At the ωB97M-V//ωB97X-D3(BJ) level, the gas-phase dissociation Me-amd → CH3NCNCH3 + CH3 (parent molecule: the neutral radical of the N,N'-dimethylacetamidinato ligand) (remark: not checked against measurements) shows a bond dissociation energy D_0 of 1.15 eV. At the PBE0-D3(BJ)//ωB97X-D3(BJ) level, the gas-phase dissociation Pd(allyl)(OH) → Pd(allyl) + OH (remark: not checked against measurements) shows a bond dissociation energy D_0 of 3.29 eV. At the ωB97M-V//ωB97X-D3(BJ) level, gas-phase LuOCl fragmenting into LuO and atomic chlorine (remark: not checked against measurements) shows a bond dissociation energy D_0 of 4.55 eV. According to ωB97M-V//ωB97X-D3(BJ), the gas-phase dissociation GaMe(CF3) → GaMe + CF3 (remark: not checked against measurements) has a bond dissociation energy D_0 of 1.44 eV. According to CCSD(T)//ωB97X-D3(BJ), gas-phase RuOBr fragmenting into RuBr and atomic oxygen (remark: not checked against measurements; some of this molecule's thresholds have a large triples correction; a ground state's spin is unsure) has a bond dissociation energy D_0 of 4.75 eV. At the r²SCAN-D4//ωB97X-D3(BJ) level, the gas-phase dissociation SiHMe3 → SiMe3 + H (remark: not checked against measurements) shows a bond dissociation energy D_0 of 3.81 eV. According to CCSD(T)//ωB97X-D3(BJ), gas-phase GeHCl<sub>2</sub> fragmenting into GeCl<sub>2</sub> and atomic hydrogen (remark: not checked against measurements) has a bond dissociation energy D_0 of 1.29 eV. According to B2GP-PLYP-D3(BJ)//ωB97X-D3(BJ), the gas-phase dissociation Rh(CO)3(NO) → Rh(CO)2(NO) + CO (remark: not checked against measurements) has a bond dissociation energy D_0 of 1.57 eV.